Formula	Symmetry	Case	Method	Result
HfGeN2	P4/mmm	-	DFT (r2SCAN)	ΔE_f -0.62 eV atom⁻¹
S3 Se1 Ti2	-	ultrathin sheet	DFT (PBEsol)	mean nearest-neighbour distance 2.415 Å; distance between the outermost atomic planes 3.016 Å; a 3.377 Å; lattice parameter b 5.860 Å; mean bond length between the Ti site and its 6 nearest neighbours 2.435 Å